First-principles data

compound, system, method, remark, result
O at the Ir/TiN coincidence phase boundary with (111) planes facing each other and Ti-terminated TiN, "area per solute 1.02 nm², supercell with 16:13 surface cells, rotation angle 13.9°, in-plane strains in TiN of 0.8% and 0.8%", PBEsol, "the same calculation in r2SCAN missed its lab check; an idealized interface, with no sites tried inside the TiN; the conductor would break within itself first", "solute-induced change in the work of separation per solute atom in the Rice-Wang model, solute on the Ir side after fracture (negative = embrittling) -0.83 eV"
adsorbate-free cubic-phase TaN(100) with structural distortion, "Si atom (in C6H15NSi; bonded to H and N, and to N and 3 Ta of the surface) of reacted SiH3(NiPr2) (split into C6H16NSi (on N and Ta) and H (on Ta)), surface coverage 0.65 nm⁻²", r2SCAN+rVV10, "the thin slab distorts; the surface is metastable, as it has a lower form; other products may be lower", internuclear distance of the silicon-hydrogen bond 1.48 Å; internuclear distance of the silicon-nitrogen bond 1.90 Å; interatomic distance of the Si-N bond (adsorbate to substrate) 1.72 Å; shortest Si–Ta_surf bond distance 2.57 Å; length of the longest bond from silicon to surface tantalum 2.87 Å; vertical position with respect to the top non-H surface atom prior to adsorption 1.5 Å